amorphous InGaZnO4 of low density (5.53 g/cm³), Ga atom (neighbours O at 1.82, 1.83 and 1.87 Å; H at 1.62 Å; nearest metal Ga at 3.05 Å; 1.62 Å from the defect) at an O vacancy holding one H (charge -1; as H on metal; the missing O was bonded to 1 In, 1 Ga and 1 Zn; nearest metals Ga at 1.8 Å, Zn at 1.9 Å, In at 2.6 Å, Ga at 2.8 Å and Ga at 3.4 Å) / HSE06 ΔSCF on r²SCAN geometries (remark: not checked against measurements; a learned potential made the glass; metals trap two of the electrons, and in HSE06 such forms are almost never as stable as charge +1; without the cell's charged background, about 0.2 eV higher per unit of positive charge) / core-level Ga 2p binding-energy shift (relative to its element's mean in the defect-free film) 0.89 eV